Task: estimate the LAK on r2SCAN geometries result for an O atom (bonded to 1 In, 1 Ga and 2 Zn; 2.72 Å from the defect) at interstitial H (charge -1; as H on metal; nearest metals In at 1.9 Å, In at 2.0 Å, Ga at 2.7 Å, Ga at 2.8 Å and Zn at 3.0 Å) in amorphous InGaZnO4 (cooled at 3 K/ps) (remark: such values missed their lab check; a learned potential made the glass; usually not the lowest form at this charge).
Answer: C_Q (e²qQ/h) of ¹⁷O -3.39 MHz